[r²SCAN+rVV10] La4Mn2As5 (P-3m1): plasma frequency = 2.03 eV, rms Fermi velocity = 3.73 ×10⁵ m/s, resistivity times mean free path = 45.2 ×10⁻¹⁶ Ω m², lowest plasma frequency = 1.34 eV, highest plasma frequency = 2.30 eV, resistivity times mean free path along best axis = 35.4 ×10⁻¹⁶ Ω m²
[r2SCAN] tetragonal SrLaAgZn (P4mm, tetragonal): plasma frequency = 3.28 eV, rms Fermi velocity = 3.99 ×10⁵ m/s, resistivity times mean free path = 19.4 ×10⁻¹⁶ Ω m², lowest plasma frequency = 1.83 eV, highest plasma frequency = 3.81 eV, resistivity times mean free path along best axis = 14.4 ×10⁻¹⁶ Ω m²
[r2SCAN] orthorhombic CaLaCu10 (Pmmm, orthorhombic): plasma frequency = 4.62 eV, rms Fermi velocity = 5.24 ×10⁵ m/s, resistivity times mean free path = 13.3 ×10⁻¹⁶ Ω m², lowest plasma frequency = 3.50 eV, highest plasma frequency = 6.04 eV, resistivity times mean free path along best axis = 8.67 ×10⁻¹⁶ Ω m²
[r2SCAN] cubic YScPtAu (F-43m, cubic): plasma frequency = 5.94 eV, rms Fermi velocity = 6.44 ×10⁵ m/s, resistivity times mean free path = 9.32 ×10⁻¹⁶ Ω m²
[r2SCAN] monoclinic SrCa3Au (P2_1/m, monoclinic): plasma frequency = 2.68 eV, rms Fermi velocity = 3.76 ×10⁵ m/s, resistivity times mean free path = 27.3 ×10⁻¹⁶ Ω m², lowest plasma frequency = 2.35 eV, highest plasma frequency = 2.89 eV, resistivity times mean free path along best axis = 23.8 ×10⁻¹⁶ Ω m²
[r²SCAN+rVV10] monoclinic Y4SbAsSe2 (P2/m, monoclinic): plasma frequency = 4.24 eV, rms Fermi velocity = 7.07 ×10⁵ m/s, resistivity times mean free path = 20.2 ×10⁻¹⁶ Ω m², lowest plasma frequency = 4.06 eV, highest plasma frequency = 4.48 eV, resistivity times mean free path along best axis = 18.6 ×10⁻¹⁶ Ω m²
[r2SCAN] hexagonal SrAg5 (P6/mmm, hexagonal): plasma frequency = 6.47 eV, rms Fermi velocity = 9.84 ×10⁵ m/s, resistivity times mean free path = 12.1 ×10⁻¹⁶ Ω m², lowest plasma frequency = 5.54 eV, highest plasma frequency = 8.03 eV, resistivity times mean free path along best axis = 8.45 ×10⁻¹⁶ Ω m²
[r2SCAN] Zr6Sb2P (P-62m): plasma frequency = 2.36 eV, rms Fermi velocity = 2.27 ×10⁵ m/s, resistivity times mean free path = 23.2 ×10⁻¹⁶ Ω m², lowest plasma frequency = 2.26 eV, highest plasma frequency = 2.55 eV, resistivity times mean free path along best axis = 19.0 ×10⁻¹⁶ Ω m²
[r2SCAN] tetragonal In3Ga2 (P4/mbm, tetragonal): plasma frequency = 7.73 eV, rms Fermi velocity = 11.6 ×10⁵ m/s, resistivity times mean free path = 10.0 ×10⁻¹⁶ Ω m², lowest plasma frequency = 7.39 eV, highest plasma frequency = 7.89 eV, resistivity times mean free path along best axis = 9.62 ×10⁻¹⁶ Ω m²
[r2SCAN] hexagonal Hf4C2SbTe (P-6m2, hexagonal): plasma frequency = 3.80 eV, rms Fermi velocity = 5.68 ×10⁵ m/s, resistivity times mean free path = 20.9 ×10⁻¹⁶ Ω m², lowest plasma frequency = 2.66 eV, highest plasma frequency = 4.25 eV, resistivity times mean free path along best axis = 16.2 ×10⁻¹⁶ Ω m²
[r2SCAN] trigonal Sr2In7 (P-3m1, trigonal): plasma frequency = 4.73 eV, rms Fermi velocity = 7.72 ×10⁵ m/s, resistivity times mean free path = 18.1 ×10⁻¹⁶ Ω m², lowest plasma frequency = 3.42 eV, highest plasma frequency = 5.27 eV, resistivity times mean free path along best axis = 15.0 ×10⁻¹⁶ Ω m²
[r2SCAN] La3CuZn3 (Imm2): plasma frequency = 2.97 eV, rms Fermi velocity = 2.98 ×10⁵ m/s, resistivity times mean free path = 18.6 ×10⁻¹⁶ Ω m², lowest plasma frequency = 2.55 eV, highest plasma frequency = 3.29 eV, resistivity times mean free path along best axis = 16.1 ×10⁻¹⁶ Ω m²
[r2SCAN] TiTaNbMo (Imm2): plasma frequency = 5.33 eV, rms Fermi velocity = 4.25 ×10⁵ m/s, resistivity times mean free path = 7.80 ×10⁻¹⁶ Ω m², lowest plasma frequency = 4.15 eV, highest plasma frequency = 6.57 eV, resistivity times mean free path along best axis = 5.00 ×10⁻¹⁶ Ω m²
[r2SCAN] rhombohedral PtRhO2 (R-3m, rhombohedral): plasma frequency = 4.36 eV, rms Fermi velocity = 9.71 ×10⁵ m/s, resistivity times mean free path = 25.1 ×10⁻¹⁶ Ω m², lowest plasma frequency = 0.12 eV, highest plasma frequency = 5.35 eV, resistivity times mean free path along best axis = 16.7 ×10⁻¹⁶ Ω m²
[r2SCAN] orthorhombic Hf4AuGa3 (Pmm2, orthorhombic): plasma frequency = 3.55 eV, rms Fermi velocity = 3.74 ×10⁵ m/s, resistivity times mean free path = 15.4 ×10⁻¹⁶ Ω m², lowest plasma frequency = 1.93 eV, highest plasma frequency = 4.66 eV, resistivity times mean free path along best axis = 9.14 ×10⁻¹⁶ Ω m²
[r²SCAN+rVV10] BaAgTe2 (P4/nmm): plasma frequency = 4.33 eV, rms Fermi velocity = 13.7 ×10⁵ m/s, resistivity times mean free path = 35.9 ×10⁻¹⁶ Ω m², lowest plasma frequency = 0.11 eV, highest plasma frequency = 5.30 eV, resistivity times mean free path along best axis = 23.9 ×10⁻¹⁶ Ω m²
[r2SCAN] orthorhombic HfTaGe (Pnma, orthorhombic): plasma frequency = 3.28 eV, rms Fermi velocity = 4.08 ×10⁵ m/s, resistivity times mean free path = 19.8 ×10⁻¹⁶ Ω m², lowest plasma frequency = 2.58 eV, highest plasma frequency = 4.01 eV, resistivity times mean free path along best axis = 13.2 ×10⁻¹⁶ Ω m²
[r2SCAN] tetragonal Ru2IrGa3 (P4/mmm, tetragonal): plasma frequency = 6.45 eV, rms Fermi velocity = 5.98 ×10⁵ m/s, resistivity times mean free path = 8.77 ×10⁻¹⁶ Ω m², lowest plasma frequency = 5.83 eV, highest plasma frequency = 6.74 eV, resistivity times mean free path along best axis = 7.90 ×10⁻¹⁶ Ω m²
[r2SCAN] orthorhombic ErSi (erbium monosilicide) (Pnma, orthorhombic): plasma frequency = 3.80 eV, rms Fermi velocity = 5.24 ×10⁵ m/s, resistivity times mean free path = 18.3 ×10⁻¹⁶ Ω m², lowest plasma frequency = 2.47 eV, highest plasma frequency = 5.41 eV, resistivity times mean free path along best axis = 9.18 ×10⁻¹⁶ Ω m²
[r2SCAN] monoclinic Ca2La3Sn4 (P2_1/c, monoclinic): plasma frequency = 1.11 eV, rms Fermi velocity = 1.75 ×10⁵ m/s, resistivity times mean free path = 77.0 ×10⁻¹⁶ Ω m², lowest plasma frequency = 0.84 eV, highest plasma frequency = 1.26 eV, resistivity times mean free path along best axis = 62.9 ×10⁻¹⁶ Ω m²
[r2SCAN] monoclinic Ir3S4 (C2/m, monoclinic): plasma frequency = 1.43 eV, rms Fermi velocity = 2.85 ×10⁵ m/s, resistivity times mean free path = 72.5 ×10⁻¹⁶ Ω m², lowest plasma frequency = 1.22 eV, highest plasma frequency = 1.64 eV, resistivity times mean free path along best axis = 57.4 ×10⁻¹⁶ Ω m²
[r2SCAN] Ba2Ga5Sn3 (C2/c): plasma frequency = 4.74 eV, rms Fermi velocity = 8.78 ×10⁵ m/s, resistivity times mean free path = 20.7 ×10⁻¹⁶ Ω m², lowest plasma frequency = 1.95 eV, highest plasma frequency = 6.12 eV, resistivity times mean free path along best axis = 13.0 ×10⁻¹⁶ Ω m²
[r2SCAN] PdPtZn (Cm): plasma frequency = 5.70 eV, rms Fermi velocity = 6.18 ×10⁵ m/s, resistivity times mean free path = 10.1 ×10⁻¹⁶ Ω m², lowest plasma frequency = 4.97 eV, highest plasma frequency = 6.41 eV, resistivity times mean free path along best axis = 7.76 ×10⁻¹⁶ Ω m²
[r2SCAN] La2Mg6Ag (C2/m): plasma frequency = 2.82 eV, rms Fermi velocity = 4.05 ×10⁵ m/s, resistivity times mean free path = 27.6 ×10⁻¹⁶ Ω m², lowest plasma frequency = 2.41 eV, highest plasma frequency = 3.19 eV, resistivity times mean free path along best axis = 22.9 ×10⁻¹⁶ Ω m²